Formula, Space group, Method, Result
intermetallic La₁₂Ir₅Pt₂, #12, r2SCAN meta-GGA, 5d-projected local density of states at the Fermi level per eV per lanthanum atom 0.84; 4f-projected local density of states at the Fermi level per eV per lanthanum atom 0.079; 5d-projected local density of states at the Fermi level per eV per iridium atom 0.17; 5d-projected local density of states at the Fermi level per eV per platinum atom 0.064
intermetallic MnNi₄Pt, #65, r2SCAN meta-GGA, magnitude of the Mn spin magnetic moment with spin-orbit coupling 3.72 Bohr magnetons; magnitude of the Ni spin magnetic moment with spin-orbit coupling 0.84 Bohr magnetons; magnitude of the Pt spin magnetic moment with spin-orbit coupling 0.33 Bohr magnetons; net spin magnetic moment including spin–orbit interaction 7.11 μB per formula unit
NiP₂O₆, #15, r2SCAN+U shifted to the HSE06 gap, direct absorption edge (α = 1 μm⁻¹) 6.09 eV; calculated excess of the optical onset over the energy gap 0.14 eV; direct absorption edge (α = 10 μm⁻¹) 6.84 eV; optical absorption coefficient for vertical transitions at a wavelength of 589 nm 0.00 per μm; ideal solar cell efficiency for a 0.5 μm thick absorber with direct absorption only 0.0 %
intermetallic Ba₂RhPtIn₄, #38, r2SCAN meta-GGA, In 5s electron count per atom (filled states) 1.3; In 5s-band center vs. EF (occupied states) -5.56 eV; In 5p electron count per atom (filled states) 2.3; In 5p-band center vs. EF (occupied states) -2.60 eV
K2MnF5·H2O, P21/m, HSE06 hybrid DFT, calculated energy gap 4.0 eV
ErPdSi (erbium palladium silicide), #59, r2SCAN meta-GGA, bare conduction-electron plasma energy Ep 3.27 eV; unscreened plasma energy (minimum over polarisation directions) 2.68 eV; lowest plasmon energy 15.88 eV; solar absorptance of an opaque sample 50 %; light transmittance τv of a 10 nm layer 28 %; width of the hyperbolic region 0.00 eV
LiCr₂S₄ (lithium chromium sulfide), #227, r2SCAN meta-GGA, ΔHf -1.1 eV per atom
intermetallic MgZnGa₁₄, #65, r2SCAN meta-GGA, "absorption cross section per particle volume (C_abs/V) for a small sphere immersed in water, 400 to 700 nm 2.0 μm²/μm³; absorption cross section per particle volume (C_abs/V) for a small sphere immersed in water, 700 to 1350 nm 0.58 μm²/μm³"
Cs₂TeCl₄F₂, #139, r2SCAN+rVV10, average Bader volume per Cs atom 37.4 Å^3; average Bader volume per Te atom 15.5 Å^3; average Bader volume per Cl atom 32.2 Å^3; average Bader volume per F atom 19.7 Å^3
intermetallic YNiGa₄, #63, r2SCAN meta-GGA, volume 17 A^3/atom
Ba₂MnNpS₅ (barium manganese neptunium sulfide), #36, r2SCAN+rVV10 shifted to the HSE06 gap, calculated excess of the optical onset over the energy gap 0.12 eV; direct absorption edge (α = 10 μm⁻¹) 3.39 eV; optical absorption coefficient for vertical transitions at a wavelength of 589 nm 0.00 per μm; ideal solar cell efficiency for a 0.5 μm thick absorber with direct absorption only 15.3 %
La6Pd2Al, Immm, r2SCAN meta-GGA, volume 31 A^3/atom